Crystal; Space group; System; Functional; Remark; Result
(110) CuAu-type InGaAs2 surface; -; -; r²SCAN+rVV10; -; surface energy 0.91 J m⁻²
2D heterostructure GeH/HfSSe; -; -; r²SCAN+rVV10 with HSE06 band edges; "unreliable, as it has next to no gap; this method failed a lab check: barrier for holes"; VBM of the bottom layer relative to the top layer -1.09 eV
Hg0.6875Mg0.3125S/Hg0.6875Zn0.3125S on MgS0.3125Se0.6875(001); -; -; HSE06 with spin–orbit coupling; -; "CBM of the second layer relative to the first layer -0.146 eV; VBM of the first layer relative to the second layer -0.205 eV; calculated band gap Eg of the first layer 1.33 eV; calculated band gap Eg of the second layer 0.981 eV"
MgBe2Te3; Cmc21; (100) surface; DFT (r2SCAN); -; ionisation energy 5.95 eV
Mo0.5W0.5S2 on PtTeSe; -; -; HSE06 with r²SCAN's spin-orbit shift; -; "calculated band gap Eg of the bottom layer 1.13 eV; calculated band gap Eg of the top layer 2.05 eV"
HoRh(111) on top of Ge4As2Te7(0001); -; -; r²SCAN+rVV10; -; "minimum distance across the interface d_min 2.64 angstrom; potential step due to the interface dipole -1.96 eV"
LaPt2(111)/InGaO3(0001); -; -; r²SCAN+rVV10 with HSE06 band edges; this method failed a lab check: a barrier's change between two metals on one substrate; "n-type Schottky barrier height -0.287 eV; p-type Schottky barrier height 3.58 eV"
PbBrF(001) on top of Na2Se(111); -; -; r²SCAN+rVV10; -; "ideal work of separation (W_sep) 0.225 J m⁻²; minimum distance across the interface d_min 2.96 angstrom; potential step due to the interface dipole 0.0836 eV"
R-3m TlErS2(0001) on P-3m1 Ge2As2Te5(0001); -; -; r²SCAN+rVV10 with HSE06 band edges; 4f levels left out; "VBM of the film relative to the substrate 0.260 eV; CBM of the film relative to the substrate 1.62 eV"
Cr(100) on top of Ru(10-10); -; -; r²SCAN+rVV10; -; "ideal work of separation (W_sep) 4.23 J m⁻²; minimum distance across the interface d_min 2.14 angstrom; Φ(film) − Φ(substrate) -0.986 eV"
MgBr2(0001) on top of RbLaSe2(0001); -; -; r²SCAN+rVV10; -; "ideal work of separation (W_sep) 0.118 J m⁻²; minimum distance across the interface d_min 3.33 angstrom; potential step due to the interface dipole 0.200 eV"
Fd-3m LaPt2(111) on P63/mmc Zr2InN(0001); -; -; r²SCAN+rVV10; -; "ideal work of separation (W_sep) 3.35 J m⁻²; minimum distance across the interface d_min 2.79 angstrom; Φ(film) − Φ(substrate) -2.19 eV"
PbFI on WSe2; -; -; HSE06 with r²SCAN's spin-orbit shift; -; "calculated band gap Eg of the bottom layer 1.72 eV; calculated band gap Eg of the top layer 2.77 eV"
PtSi(100) on top of YCuO2(11-20), fit 3; -; -; r²SCAN+rVV10; this method failed a lab check: work of separation; ideal work of separation (W_sep) 2.17 J m⁻²
Sb2Se3(100) on top of SrBi2Ta2O9(100); -; -; r²SCAN+rVV10; -; "ideal work of separation (W_sep) 0.385 J m⁻²; minimum distance across the interface d_min 2.13 angstrom; potential step due to the interface dipole -0.454 eV"
GeSe(100)/Cu3AsS4(010); -; -; r²SCAN+rVV10 with HSE06 band edges; -; "VBM of the film relative to the substrate 0.348 eV; CBM of the film relative to the substrate 0.710 eV"
Ir(111) on BaO(001) (rock salt structure); -; -; r²SCAN+rVV10; -; interfacial distance 2.32 angstrom
P63/mmc Tl(10-10) on P63/mmc WSe2(0001); -; -; r²SCAN+rVV10 with HSE06 band edges; this method failed a lab check: a barrier's change between two metals on one substrate; "n-type Schottky barrier height 0.329 eV; p-type Schottky barrier height 1.09 eV"
As2Te3(100) on top of Ba2ZrO4(001); -; -; r²SCAN+rVV10; -; "ideal work of separation (W_sep) 0.305 J m⁻²; minimum distance across the interface d_min 2.07 angstrom; potential step due to the interface dipole 1.69 eV"
Fm-3m CdO(100) on Cmcm InI(010); -; -; r²SCAN+rVV10 with HSE06 band edges; -; "VBM of the film relative to the substrate -1.30 eV; CBM of the film relative to the substrate -1.84 eV"
HfO2(011) (Pbca) on top of Zn2PN3(100), fit 2; -; -; r²SCAN+rVV10; -; "ideal work of separation (W_sep) 1.73 J m⁻²; minimum distance across the interface d_min 1.93 angstrom; potential step due to the interface dipole 0.110 eV"
Fm-3m Pd(110) on Pcca BiGaO3(001), fit 2; -; -; r²SCAN+rVV10; this method failed a lab check: work of separation; ideal work of separation (W_sep) 1.17 J m⁻²
Mg(0001)/Mg2PN3(100); -; -; r²SCAN+rVV10 with HSE06 band edges; this method failed a lab check: a barrier's change between two metals on one substrate; "n-type Schottky barrier height 2.97 eV; p-type Schottky barrier height 2.18 eV"
LuRh2(100) on top of YP(100); -; -; r²SCAN+rVV10; -; "ideal work of separation (W_sep) 2.32 J m⁻²; minimum distance across the interface d_min 2.29 angstrom; Φ(film) − Φ(substrate) 0.472 eV"